MACE-MPA-0 (machine-learned potential) predicts that NbSi in Pnma has a total energy with respect to the Cmcm structure of 19.36 meV/atom.